- Cu(111) (clean surface), reaction [C8H17S]* + RuO4 → [C8H17S]ORuO3* at a full inhibitor layer of 1-octanethiol (bound by OctSH → C8H17S* + ½ H2; 6.1 per nm²), supercell area 1.48 nm², p_gas = 10 Pa: transition-state theory on r2SCAN+rVV10 (remark: not checked against measurements; from a constrained structure, not a true saddle; the top may be a constrained point on the way into the layer; with estimated vibrations) log10 A (s⁻¹), reaction from the adsorbed state, 250 °C 12.1, log10 of the rate constant from the adsorbed state in s⁻¹ at 250 °C -8.5